Simulation summary

crystal  symmetry  functional  ε∞
PbO  No. 129  r2SCAN+rVV10  6.11
rhombohedral B4C  R-3m  PBE0  7.17